Computed values

We ran PBE+D3(BJ) on InAlS3 (Cm) and found that its a-axis lattice constant is 6.305 Å, its lattice parameter b is 3.666 Å, its cell parameter along the c axis is 8.919 Å, its mass per unit volume is 3.834 g/cm³, its average nearest-neighbor distance ⟨d_NN⟩ is 2.396 Å and its cell angle beta (conventional cell) is 90.30 °.
When HfMoN2 (P-6m2) is calculated with GGA-PBEsol, the a-axis lattice constant is 2.928 Å, the cell parameter along the c axis is 5.771 Å, the mass per unit volume is 11.72 g/cm³, the average nearest-neighbor distance ⟨d_NN⟩ is 2.188 Å and the minimum interatomic distance is 2.152 Å.
We ran r²SCAN+rVV10 on Ge2Sb2Se5 (P-3m1) and found that its a-axis lattice constant is 3.997 Å, its cell parameter along the c axis is 16.20 Å, its mass per unit volume is 5.807 g/cm³, its average nearest-neighbor distance ⟨d_NN⟩ is 2.790 Å and its avg. interlayer spacing is 16.20 Å.
When Cs2ClBr (P4/mmm) is calculated with r²SCAN, the a-axis lattice constant is 5.992 Å and the cell parameter along the c axis is 4.240 Å.
In the lab, Co2B (I4/mcm) shows a = 5.016, c = 4.221 Å (C16 type) and a density of 8100 kg/m³, or 8.1 g/cm³. We ran GGA-PBEsol on Co2B (I4/mcm) and found that its a-axis lattice constant is 4.901 Å, its cell parameter along the c axis is 4.174 Å, its mass per unit volume is 8.523 g/cm³, its average nearest-neighbor distance ⟨d_NN⟩ is 2.098 Å and its minimum interatomic distance is 2.087 Å.
We ran GGA-PBE on BiRuO3 (R3c) and found that its a-axis lattice constant is 5.793 Å, its cell parameter along the c axis is 12.75 Å, its mass per unit volume is 9.628 g/cm³, its average nearest-neighbor distance ⟨d_NN⟩ is 2.128 Å and its minimum interatomic distance is 2.065 Å.
We ran GGA-PBEsol on N_{Se} (site 2 of 5) in Zn6SSe5 (P1) (sublattice concentration 1/10) and found that its a-axis lattice constant is 3.844 Å, its lattice parameter b is 6.368 Å, its cell parameter along the c axis is 10.26 Å, its average of the 4 shortest interatomic distances from the doping site is 1.951 Å and its relative change in mean atomic volume is -5.563 %.
We ran rev-vdW-DF2 on NbWSe2Te2 (P3m1) and found that its a-axis lattice constant is 3.484 Å and its cell parameter along the c axis is 13.53 Å.
When F_{O} (next to 2 Hf and 1 Nb) in TiHf2NbO8 (C2/m) (doped with 6.25% fluorine) is calculated with DFT-LDA, the a-axis lattice constant is 9.465 Å, the lattice parameter b is 6.184 Å, the cell parameter along the c axis is 4.743 Å, the average of the 3 shortest interatomic distances from the doping site is 2.110 Å and the relative change in mean atomic volume is 0.579 %.
When a two-dimensional crystal of Al2TeSe is calculated with GGA-PBE, the a-axis lattice constant is 3.952 Å and the thickness between the outermost atoms is 5.021 Å.
When O substituting for N (next to 3 Sc and 3 Y) in YSc2N3 (P-3m1) (1 in 12) is calculated with GGA-PBEsol, the a-axis lattice constant is 3.250 Å, the cell parameter along the c axis is 7.960 Å, the average of the 6 shortest interatomic distances from the doping site is 2.345 Å and the relative change in mean atomic volume is -0.545 %.
We ran GGA-PBE on P substituting for N (site 2 of 2) in TaMoN2 (P-3m1) (4.17% P) and found that its a-axis lattice constant is 5.842 Å, its cell parameter along the c axis is 5.803 Å, its average of the 6 shortest interatomic distances from the doping site is 2.364 Å and its relative change in mean atomic volume is 2.209 %.
When Cl_{Se} (site 4 of 4) in SnPbGe2Se4 (Pm) ((001) biaxial strain ε_∥ = +2.25% (ordered-cell indexing), 12.5% Cl) is calculated with rVV10, the a-axis lattice constant is 4.625 Å, the lattice parameter b is 4.242 Å, the cell parameter along the c axis is 11.34 Å, the average of the 3 shortest interatomic distances from the doping site is 2.857 Å and the relative change in mean atomic volume is -1.405 %.
When a two-dimensional crystal of TaSnSe4 is calculated with r²SCAN, the a-axis lattice constant is 3.672 Å, the lattice parameter b is 6.772 Å, the average nearest-neighbor distance ⟨d_NN⟩ is 2.621 Å, the thickness between the outermost atoms is 3.089 Å and the mean separation ⟨d⟩ between selenium and its 3 closest neighbors is 2.678 Å.
We ran r²SCAN on ZrWSi (P-62m) and found that its a-axis lattice constant is 7.048 Å, its cell parameter along the c axis is 3.507 Å, its mass per unit volume is 10.01 g/cm³, its average nearest-neighbor distance ⟨d_NN⟩ is 2.635 Å and its mean separation ⟨d⟩ between zirconium and its 11 closest neighbors is 2.913 Å.
We ran GGA-PBEsol on a (001) thin film of VNi2 (≈8-Å-thick layer) and found that its a-axis lattice constant is 2.502 Å, its lattice parameter b is 3.522 Å, its average nearest-neighbor distance ⟨d_NN⟩ is 2.455 Å and its thickness between the outermost atoms is 6.141 Å.